First-principles data

According to HSE12, GaCa4P (P4/mmm) has an incompressibility of 36 GPa. At the MACE-MPA-0 (machine-learned potential) level, ordered Sc2Te1.75Se1.25 (P1) shows an incompressibility of 34 GPa. According to rVV10, chromium phosphorus tetrasulfide (C2/m) has an incompressibility of 34 GPa. According to PET-OMat-S (machine-learned potential), Ir6NiGa5 (Immm) has an incompressibility of 221 GPa. According to MACE-MPA-0 (machine-learned potential), V9Te7Se (P1) has an incompressibility of 47 GPa. According to PET-OMat-S (machine-learned potential), Sc6Te3SeS2 (C2/m) has an incompressibility of 74 GPa. According to MACE-MPA-0 (machine-learned potential), Co5WTi6 (Immm) has an incompressibility of 179 GPa. According to MACE-MPA-0 (machine-learned potential), Zn3Cu2AuHf3 (P-62m) (remark: doubtful: it relaxed to a cell whose proportions differ from the given one's by over 8%) has an incompressibility of 123 GPa. At the MACE-MPA-0 (machine-learned potential) level, Na4Ag2ICl5 (C2/m) shows an incompressibility of 24 GPa. At the SevenNet-l3i5 (machine-learned potential) level, SnInLaCa3Ge4 (Pm) shows an incompressibility of 49 GPa. According to PET-OMAD-S (machine-learned potential), AgCuPd6Ca8 (Fmm2) has an incompressibility of 48 GPa. At the PET-OMAD-S (machine-learned potential) level, Bi2GaZr3Hf3 (P-62m) shows an incompressibility of 104 GPa. At the GGA-PBEsol level, Zn2Ge2P3As (C2) shows an incompressibility of 80 GPa. At the MACE-MPA-0 (machine-learned potential) level, Zn2AuPd5Ca8 (Fmm2) shows an incompressibility of 42 GPa. At the SevenNet-l3i5 (machine-learned potential) level, SrPbCuO2F2 (Cmcm) shows an incompressibility of 91 GPa. According to PET-OMAD-S (machine-learned potential), CdMgSSe (P4/mmm) has an incompressibility of 72 GPa. According to GGA-PBEsol, Ru6Hf2C (Fm-3m) has an incompressibility of 276 GPa. According to GGA-PBEsol, Li2AlGaTe4 (I-4) has an incompressibility of 30 GPa. According to GGA-PBEsol, CuTi5 (Cmmm) has an incompressibility of 122 GPa. At the PET-OMat-S (machine-learned potential) level, Ni3Fe2Cu3 (Cmmm) shows an incompressibility of 160 GPa. At the HSE level, Cs4Au2AsP (Amm2) shows an incompressibility of 17 GPa. At the SevenNet-0 (machine-learned potential) level, Pt3Rh2La (Cmmm) shows an incompressibility of 164 GPa. At the MACE-MPA-0 (machine-learned potential) level, SnCa12Si3O4 (Im-3m) shows an incompressibility of 55 GPa. According to GGA-PBEsol, Co12Ti3Ta (Immm) has an incompressibility of 215 GPa.